Te<sub>2</sub>O<sub>2</sub>SeS (space group Pm, no. 6) by rVV10 => cell volume per atom 20.2 Å3/atom
RhTi<sub>3</sub> (space group Cmcm, no. 63) by DFT (PBEsol) => lowest Γ-point phonon frequency excluding acoustic modes (imaginary reported as negative) 137.7 cm⁻¹, electron-phonon mass enhancement parameter λ 0.531, electronic mean free path ℓ at 300 K 3.465 nm
AlTl<sub>4</sub>AgSe<sub>8</sub> (space group P-42m, no. 111) by optPBE-vdW => lowest Γ-point phonon frequency excluding acoustic modes (imaginary reported as negative) 23.90 cm⁻¹
Zn<sub>3</sub>Hg<sub>2</sub>S<sub>2</sub>Te<sub>3</sub> (space group R3m, no. 160) by DFT (PBEsol) => lowest Γ-point phonon frequency excluding acoustic modes (imaginary reported as negative) 19.00 cm⁻¹
NaIrS2 (space group R3m) by DFT (PBEsol) (remark: doubtful) => mean high-frequency relative permittivity 10.13, isotropically averaged refractive index n(λ → ∞) 3.183
MoTa<sub>3</sub>Si<sub>2</sub>C<sub>2</sub> (space group P3m1, no. 156) by rev-vdW-DF2 => average DOS within approximately ±0.2 eV of the Fermi level 0.332 states/eV per atom
VP<sub>4</sub> (space group C2/c, no. 15), (100)-plane biaxial strain: -2.4%, cell clamped out of plane by DFT (r2SCAN) => lowest Γ-point phonon frequency excluding acoustic modes (imaginary reported as negative) 164.1 cm⁻¹
Cd<sub>3</sub>Pd<sub>2</sub> (space group P-3m1, no. 164) by DFT (r2SCAN) (remark: without LO-TO splitting) => maximum zone-center phonon frequency (no LO-TO splitting) 178 cm⁻¹
GaIn<sub>3</sub>N<sub>2</sub>As<sub>2</sub> (space group Cm, no. 8), (010) plane strained biaxially by -0.5% by mBJ => calculated E<sub>g</sub> 0.00 eV
NbSn3S8 (space group P-3m1), at 0.5 GPa by r²SCAN+D3(BJ) => relative volume variation -1.667 %
BiZn<sub>2</sub>S (space group R-3m, no. 166) by r²SCAN+rVV10 => calculated E<sub>g</sub> 0.00 eV
NbZr<sub>2</sub>C (space group P-6m2, no. 187) by DFT (r2SCAN) => ΔH<sub>f</sub> -0.44 eV/atom